- bare Re(0001) surface, reaction W(CO)6 → W(CO)5* + CO* (dissociative adsorption), 1.05 nm² cell: r2SCAN+rVV10 (remark: the saddle may be that of another motion) d(W–C) at the TS (bond cleaved) 2.24 angstrom, lower bound on the TS imaginary frequency 35 cm^-1
- germanium, bismuth–indium defect pair (BiGe–InGe), in its lowest form at each charge: HSE06 relaxation volume in charge state 0 26.4 Å^3, strain derivative of the formation energy in charge state 0 under tensile biaxial strain in the (001) plane -156 meV/%, strain derivative of the defect formation energy for uniaxial stress along [110] (tensile strain positive), charge state 0, minimum over defect orientations -80 meV/%, highest slope of formation energy vs. tensile strain among defect orientations, uniaxial stress along [110], charge 0 -72 meV/%
- otherwise uncovered (101̄0) surface of InN, reaction CH3* + H* → CH4(g) (recombinative desorption) at two top atoms that face each other across a trough (In-CH3 and N-H), 1.61 nm² cell: transition-state theory on rev-vdW-DF2//r2SCAN+rVV10 (remark: r2SCAN+rVV10 missed its lab check on barriers) common logarithm of the reaction rate constant over the barrier (s⁻¹) at T = 400 °C 2.1, common logarithm of the reaction rate constant over the barrier (s⁻¹) at T = 550 °C 4.1, common logarithm of the reaction rate constant over the barrier (s⁻¹) at T = 700 °C 5.5
- ZnF₂(110) with a single extra ZnF₂ formula unit, ligand transfer F* + Sn(acac)2 → acac* + SnF(acac), which hands acac to the added Zn atom (originally bonded to 5 F), 1.65 nm² cell: r2SCAN+rVV10 (remark: this method missed its lab check on barriers; a higher saddle may lie on the way; a lower path may exist; the saddle covers only a later part of the step; the saddle covers only part of the step) barrier for the reverse step, starting from an intermediate 0.44 eV
- ditantalum silicide (I4/mcm), unsupported (100) film with a thickness of 1.03 nm, made, 10 atomic layers, both faces Si-terminated: PBEsol on rescaled r2SCAN geometries DOS at E_F 0.423 states/(eV atom)
- the reaction Cu(hfac)(cod)* → Cu(cyclo[CH2CH2CHCHCH2CHCHCH])(hfac)* + H* on Al-terminated θ-CuAl2(001) precovered with 1.6 CH3CH(CH2)CH3 per nm², 1.83 nm² cell, cod: 1,5-cyclooctadiene, hfac: hexafluoroacetylacetonate: RPBE//rev-vdW-DF2 (remark: the layer has a lower arrangement that the search missed) saddle-point energy with respect to the gaseous reactant 1.01 eV
- free-standing Hf₀.₅Zr₀.₅O₂ slab (parent phase: polar orthorhombic Pca21, orientation: (001), cation layers: 6), polar axis c, Hf and Zr in alternate planes, with 1 × (3 O replaced by 2 N) on each face per 26 Å² cell, faces named by its polarization as cut: r2SCAN+rVV10 (remark: not checked against measurements; the film left that phase as it relaxed, and what it became depends on the search) electron potential energy in vacuum outside the positive polar surface minus that outside the negative one 1.45 eV
- ordered In₀.₁₂₅Al₀.₈₇₅N (Cm), chlorine interstitial (Clᵢ), an ordered alloy: HSE06 (remark: a lower state may be missing; not converged with the cell's size; the host's gap may be too narrow; this method missed its lab check) ε(1+/1−) − E_v 3.18 eV, E_c − ε(1+/1−) 1.36 eV
- pre-reactive complex of the abstraction Al(C₂H₅)₃ + Cl → Al(C₂H₄)(C₂H₅)₂ + HCl in the gas phase, doublet: r2SCAN-D4//ωB97X-D3(BJ) (remark: not checked against measurements) relative enthalpy at 298 K (vs. separated reactants) -266.0 kJ/mol
- amorphous In₂O₃ (a-In₂O₃), In atom (bonded to 6 O; to 5 O without the defect; 3.13 Å from the defect) at two interstitial H from a split H2 (charge 0; as one H on metal and a hydroxyl; the metals nearest to either H are In at 1.9 Å, In at 2.1 Å, In at 2.6 Å, In at 2.6 Å and In at 3.1 Å): HSE06 on r2SCAN geometries (remark: such values missed their lab check, which had only other elements; a learned potential made the glass; includes a lasting rearrangement of the glass) C_Q(¹¹⁵In) 265 MHz
- RhH(CO)4 adsorbed on Rh(111) precovered with 9.9 H per nm², 1.01 nm² cell: optB88-vdW//rev-vdW-DF2 (remark: the same calculation in rev-vdW-DF2 missed its lab check on clean surfaces; an adsorbed state may be short-lived; it may split as it lands; a bond is so stretched that an adsorbate may be little more than its pieces) adsorption energy relative to that on the clean surface (positive = destabilized) 0.27 eV
- F-43m AlSb with [Cd_Al] = 1.1×10²¹ cm⁻³ (6.25% of Al sites), periodic array of neutral dopants, at the undoped r2SCAN+rVV10 lattice, no spin-orbit coupling: LAK on r2SCAN geometries (remark: the same calculation in HSE06 missed its lab check) rigid-band optical mass of the undoped host at the same hole density 0.446 m₀, ħω_p (unscreened, undoped host in the RBA, equal hole density) 1.82 eV
- gaseous BMe2(SiMe3), name: dimethyl(trimethylsilyl)borane: ωB97X-D3(BJ) energy of zero-point vibrations 5.135 eV
- β-Si₃N₄(0001) with 6.0 NH₂/nm² and 6.0 NH/nm², band of the Si-N stretch of NH2 bonded to Hf and Si (4 modes per cell) at the reacting site after the step N-HfCl3* + NH3 → N-HfCl2(NH2)* + HCl (earlier: HfCl4 binds at N-H and loses Cl as HCl), 1.5 nm² cell: PBEsol (remark: not checked against measurements; the product may have lower forms; less sure, as it couples to atoms that were held) IR intensity per cell from the dynamic dipole normal to the surface 31 km/mol
- w-Al₀.₈₆Sc₀.₁₄N(0001) parallel-plate capacitor (MoSi₂(110) plates, shorted, V = 0), 8 cation planes thick, ordered alloy with zigzag chains of the rarer cation, tetragonal MoSi2 strained to fit the film, abrupt single-domain model: spin-polarized r2SCAN+rVV10 on geometries relaxed without spin (remark: the same calculation in HSE06 missed its lab check; the electrode is strained by up to 7.5%; an electrode reconstructed) electron Schottky barrier height with polarization pointing away from the interface 1.79 eV, E_C − E_F at the interface that the polarisation points towards 2.00 eV, p-type SBH (polarization away from the interface) 2.20 eV, Φ_p (P pointing toward the interface) 2.00 eV
- SiO₂(101) (α-cristobalite, 4.9 single silanols/nm²), band of the antisymmetric Mo-Cl stretch of Cl bonded to Mo (one mode per cell) at the reacting site before the step O-MoCl4* + BEt3 → O-MoEtCl3* + BEt2Cl (earlier: MoCl5 binds at O-H and loses Cl as HCl), 1.6 nm² cell: r2SCAN+rVV10 (remark: not checked against measurements; less sure, as it couples to atoms that were held) IR intensity per cell from the dynamic dipole normal to the surface 3.2 km/mol
- aqueous cleavage of the Si-N bond of Si(OPO(OH)2)(OH)2-NHSiH3 (a cluster model of nitride in phosphoric acid) by HF2⁻ with NH4⁺, 3 further explicit waters, etchant at 1 mol/L, its parts already together, associative path: ωB97M-V/SMD//B3LYP-D4 (remark: this method missed its lab check) ΔG of the reactant complex vs. separated reactants (25 °C) 6.4 kJ/mol, Gibbs free energy of the first transition state (Si-F bond formation and H transfer) relative to the separated reactants at 25 °C 19.6 kJ/mol, relative Gibbs energy of the intermediate adduct (25 °C, separated reactants taken as zero) -41.7 kJ/mol, ΔG of TS2 vs. separated reactants (Si–N cleavage, 25 °C) -28.8 kJ/mol, Gibbs free energy of the product complex relative to the separated reactants at 25 °C -87.3 kJ/mol
- 3C-SiC(001)-2×1 with the rest of the surface covered by H, reaction SiH3* + H* → SiH2* + H2(g) (elimination from an adsorbed fragment; the group's H leaves with the other site's H) at the two atoms of one dimer (Si-SiH3 and Si-H), 1.52 nm² cell: RPBE//r2SCAN+rVV10 (remark: not checked against measurements; the path's product lies well above the lowest) reaction energy to the separated products 2.47 eV, energy of reaction to the adsorbed products (desorption not included) 2.48 eV, E_des (product) -0.01 eV
- tungsten disilicide (I4/mmm), substitutional yttrium impurity at the tungsten site (YW), rich limits set by the pure elements or spontaneous vacancies, ignoring other compounds: RPBE on r2SCAN geometries (remark: not checked against measurements; may not be converged with the cell's size) solution energy of Y under W-rich conditions, relative to bulk Y 2.54 eV, solution energy of Y under Si-rich conditions, relative to bulk Y 1.63 eV
- the first transition state in the aqueous cleavage of the In-N bond of In(OH)2(H2O)-NHIn(OH)2(H2O) (a cluster model of InN) by HCl, 3 further explicit waters, etchant at 1 mol/L, its parts already together, a path on which the metal first binds the new group; at this point: In-Cl forms: B3LYP-D4/C-PCM interatomic distance r(In-N) for the bond to the departing group 2.166 angstrom, imag. freq. (abs. value) 62 cm^-1, In-Cl distance (forming bond) 3.187 angstrom, bond angle between the attacking and departing groups 74 deg
- Cu/TaN/Cu trilayer of fcc Cu(111) and N-terminated rock-salt TaN(111), 7 atomic planes thick, listed from the bottom up, matched at 13:9:13 surface cells, strained by up to 1.5%, each crystal's close-packed rows turned from the last one's by 14° then 14°, the two leads aligned: PBEsol + Landauer transport (remark: the same calculation in r2SCAN missed its lab check on sharp joins of pure metals; an idealized interface; a form of nearly equal energy has another resistance; a layer is distorted or partly rebuilt) specific resistance 15.2 fΩ m², mean reflection coefficient for electrons 94.4 %, conductance per area from the Landauer formula 0.06216 ×10¹⁵ S/m²
- Ta2C (P-3m1), Ga on Ta's site: r2SCAN (remark: not checked against measurements) defect formation energy of dissolved Ga, chemical potentials fixed by bulk Ga and bulk Ta 2.73 eV
- bond-breaking attack by aqueous H₂O₂, whose O–O bond stays intact, on the Ti–O bond of the Ti-silicate model cluster TiF₃–OSi(OH)₃, 3 further explicit waters, etchant at 1 mol/L, a path on which the metal first binds the new group: r2SCAN-D4/SMD//B3LYP-D4 (remark: this method missed its lab check; includes the metal's uptake of water; the metal may hold too few waters; forms with a further bridge, which can be much lower, were left out) Gibbs energy change from the separated reactants to the fifth transition state (Ti–O bond rupture) at 25 °C -31.3 kJ/mol, Gibbs free energy of the product complex relative to the separated reactants at 25 °C -49.0 kJ/mol
- amorphous Ga-Zn oxide (Ga:Zn = 5:1), O atom (bonded to 1 Ga and 2 Zn; to 2 Ga and 1 Zn without the defect; 3.64 Å from the defect) at interstitial H (charge +1; as a hydroxyl; nearest metals Ga at 2.4 Å, Zn at 2.5 Å, Ga at 3.0 Å, Ga at 3.1 Å and Ga at 3.2 Å): r2SCAN (remark: not checked against measurements; a learned potential made the glass; without the cell's charged background, about 0.2 eV higher per unit of positive charge; with the core hole its sign may differ) initial-state O 1s core-level binding energy shift relative to the O average in the defect-free film -0.44 eV, initial-state contribution to the O 1s binding energy shift, referenced to the same atom with no defect present -0.50 eV
- reaction Ir(MeCp)(chd)* → Ir(cyclo[CH2CHCHCHCHCH])(MeCp)* + H* on Ir(211) precovered with 5.5 H per nm², 1.82 nm² cell, chd: 1,3-cyclohexadiene: harmonic transition-state theory on rev-vdW-DF2 (remark: this method missed its lab check on clean surfaces' barriers; an adsorbate's ring lies on the surface, and has nearly left its metal; may be too fast, as any rise to the separated fragments isn't counted) log₁₀ of the forward rate constant k_f (s⁻¹) at 200 °C 8.2, log₁₀ of the forward rate constant k_f (s⁻¹) at 300 °C 9.0, log₁₀ of the forward rate constant k_f (s⁻¹) at 400 °C 9.6
- monoclinic HfO2 (P21/c), F on O's site next to Sr on Hf's site, charge 0, spin 1/2, on the O site with 3 Hf at a mean 2.08 Å, about C1 symmetry, nucleus: Hf with 7 O at 2.02 to 2.43 Å, 2.03 Å from the atom with the most spin: HSE06 (remark: this charge is never the stable one; the isotropic part lacks core polarization) ¹⁷⁷Hf A-tensor eigenvalue of smallest magnitude -23.2 MHz, principal component of A(¹⁷⁷Hf) with the second-largest magnitude -24.1 MHz, principal component of A(¹⁷⁷Hf) with the largest absolute value -26.4 MHz
- reaction Ru(EtCp)2(g) + AlH3(N(CH3)3)(g) → RuAl(s) + 23/18 EtCpH(g) + 1/18 N(CH3)3(g) + 17/18 CH3NCH2(g) + 3 C2H4(g), EtCpH: 1-ethylcyclopentadiene: r2SCAN+rVV10//rev-vdW-DF2 (remark: this method missed its lab check, putting depositions too far uphill) electronic contribution to the reaction energy 1.39 eV, Δ_rG at 200 °C, p_i = 1 bar for every gas -1.43 eV, Δ_rG at 300 °C, p_i = 1 bar for every gas -1.99 eV, Δ_rG at 400 °C, p_i = 1 bar for every gas -2.56 eV
- diplatinum silicide (I4/mmm), in tension along [100], other stresses relaxed: r2SCAN transverse strain along [010] at 9.7% tensile strain -4.8 %
- clean Si(001)-(2×1) under +1.5% biaxial strain, neutral Te atom on Si's site, 2.44 nm² cell: RPBE//r2SCAN+rVV10 (remark: r2SCAN+rVV10 missed its lab check; includes a rearrangement of the surface; may include the trapping of the dopant's carrier) E_seg(9→1), top layer, negative = favourable -3.13 eV, segregation energy from the ninth to the fourth atomic layer (under a dimer row), negative if favourable -1.38 eV
- H interstitial near the interface of fully strained In₀.₅Ga₀.₅As on InP(001), 1.1 Å into the InP from interface 1, bonded to 1 P at charge +1, bonded to 2 In at charge -1: r2SCAN (remark: one site in one model; one charge is only metastable; its depth differs with its charge; the same calculation in HSE06 missed its lab check) energy of the +1/0 transition level relative to the valence-band edge of In₀.₅Ga₀.₅As 0.84 eV, energy of the +1/-1 transition level relative to the valence-band edge of In₀.₅Ga₀.₅As 0.56 eV
- hydrogen at the coincidence-lattice interface between Cu(111) and the Al-terminated (0001) face of wurtzite-structure AlN, most stable site, one solute atom per 0.72 nm², matched at 13:9 surface cells, rotated by 13.9°, AlN strained by -2.2% and -2.2%: r2SCAN (remark: an idealized interface, with no sites tried inside the AlN) shortest H-Al distance from the solute 1.78 angstrom, net Bader charge of the H solute -0.60 e
- the reaction CH3NC(CH2)NCH2* → CH3NC(CH2)N* + CH2* on Al/Cu-terminated η2-CuAl(001) (axes b < c < a): optB88-vdW//rev-vdW-DF2 (remark: the same calculation in rev-vdW-DF2 missed its lab check) barrier height from the adsorbed reactant to the transition state 1.46 eV